Computed values

Q: What does DFT-PBEsol give for a two-dimensional (2D) nanosheet of Cl<sub>2</sub>Mg?
A: The valence band maximum below the vacuum level is 8.2 eV.

Q: What does hybrid DFT (HSE06) give for Cd5ZnSSe5 (P3m1) (-3% biaxial strain in the (0001) plane)?
A: The theoretical bandgap is 1.4 eV.